{"compound": "ZrRaS3(10-10) slab", "space_group": "P6_3/mmc", "method": "r²SCAN+rVV10", "surface energy [J/m2]": 0.42}
{"compound": "Hg3CdTe4", "space_group": "P-43m", "system": "(110) surface", "method": "r²SCAN+rVV10", "surface energy [J/m2]": 0.29}
{"compound": "YLuO3(10-10) slab", "space_group": "P6_3/mmc", "method": "DFT-r2SCAN", "surface energy [J/m2]": 1.10}
{"compound": "HfHo2O2N2(010) slab", "space_group": "Pbam", "method": "DFT-r2SCAN", "surface energy [J/m2]": 1.29}
{"compound": "NbTaN2(20-21) slab", "space_group": "P-6m2", "method": "DFT-r2SCAN", "surface energy [J/m2]": 2.83}
{"compound": "LiGaP2S6", "space_group": "R3", "system": "(0001) surface", "method": "DFT-r2SCAN", "surface energy [J/m2]": 0.03}
{"compound": "ReV2H(102) slab", "space_group": "I-4m2", "method": "DFT-r2SCAN", "surface energy [J/m2]": 2.84}
{"compound": "trifluorosulfonium tetrafluoroborate ((SF3)(BF4))", "space_group": "Pnma", "system": "(210) facet", "method": "r²SCAN+rVV10", "remark": "perhaps lowered by a distortion", "surface energy [J/m2]": 0.05}
{"compound": "kesterite CZGS(112) slab", "method": "DFT-r2SCAN", "remark": "may be polar", "surface energy [J/m2]": 0.61}
{"compound": "WTi2B4(001) slab", "space_group": "Imm2", "method": "DFT-r2SCAN", "surface energy [J/m2]": 3.72}
{"compound": "Be4TeS3(102) slab", "space_group": "I-42m", "method": "r²SCAN+rVV10", "surface energy [J/m2]": 0.67}
{"compound": "SnZnF4(001) slab", "space_group": "Pnna", "method": "DFT-r2SCAN", "surface energy [J/m2]": 0.28}